Task: estimate the PET-OMat-S (machine-learned potential) result for TiNbSiGe [Cm, No. 8].
Answer: arithmetic mean of the Voigt and Reuss shear moduli 55.86 GPa, Young's modulus (Voigt–Reuss–Hill average) 146.3 GPa, Poisson's ratio from the Hill-averaged bulk and shear moduli 0.309, polycrystalline longitudinal elastic wave velocity v_l 5.717 km/s, polycrystalline shear wave velocity 3.004 km/s and Debye temperature from elastic constants 395.3 K

Q: What does LDA give for a two-dimensional crystal of WMoS2Se2 [Cm, No. 8] (2 layers) (remark: doubtful)?
A: The ionization energy is 5.38 eV.

Task: estimate the PBE result for a (001)-oriented surface of CdSe [Fm-3m, No. 225] (14.3 Å film).
Answer: γ_surf 0.22 J/m2

Q: What does optB88-vdW give for the (001) surface of CoNiGeSi [P21/m] (11.9 Å film) (remark: doubtful: it includes the strain energy of another functional's geometry)?
A: The γ_surf is 1.81 J/m2.

Task: estimate the PBE+D3(BJ) result for a two-dimensional crystal of LiBiCl2Br2 [Cmmm, No. 65] (5 layers).
Answer: ionization energy 6.78 eV

Q: What does r2SCAN give for a (110)-oriented surface of cubic GaN (11.3 Å film)?
A: The ionization energy is 5.92 eV.
Experiment gives GaN (P63mc) an ionisation energy of 7.5 eV (p-type; sum of electron affinity and band gap).

Q: What does PBE give for a (100)-oriented surface of Pt2Si [I4/mmm, No. 139] (9.9 Å film)?
A: The work function φ is 5.20 eV.
As measured, Pt2Si (I4/mmm) has a work function of 5.6 eV (approximate mid-value of reported values).

Q: What does r2SCAN give for the F_O defect (site 16 of 16) in Ba3SrMo4O16 [P1, No. 1] (1 in 32)?
A: The lattice parameter along the a axis is 5.511 angstrom, the cell parameter along the b axis is 7.354 angstrom, the lattice parameter c is 10.86 angstrom, the average distance from the dopant atom to the nearest neighboring atom is 2.048 angstrom and the relative change in volume per atom is -0.206 %.